Calculated properties

the gas-phase ion-pair formation e⁻ + GeCl2(PMe3) → GeCl2⁻ + PMe3⁺ + e⁻ by CCSD(T)//ωB97X-D3(BJ) (remark: not checked against measurements) → reaction threshold energy from thermochemistry at 0 K 7.51 eV
electron-impact appearance of MoO2Cl2⁺ from gaseous MoO2Cl2(thf), with neutral THF and 2 e⁻ as co-products, thf: tetrahydrofuran by r2SCAN-D4//ωB97X-D3(BJ) (remark: not checked against measurements) → reaction threshold energy from thermochemistry at 0 K 11.90 eV
gas-phase dissociative ionization e⁻ + P(SiMe3)Cl2 → PCl2⁺ + SiMe3 + 2 e⁻ by CCSD(T)//ωB97X-D3(BJ) (remark: not checked against measurements) → reaction threshold energy from thermochemistry at 0 K 11.52 eV
gas-phase dissociative ionization e⁻ + V(NtBu)Cl3 → V(NtBu)Cl2 + Cl⁺ + 2 e⁻ by ωB97M-V//ωB97X-D3(BJ) (remark: not checked against measurements; the double hybrid and the other functionals disagree) → reaction threshold energy from thermochemistry at 0 K 16.26 eV